Simulation summary

r2SCAN run on Cs1 Po1 (space group P63/mmc) (remark: doubtful) finished: energy relative to the Pbam structure = 34.31 meV/atom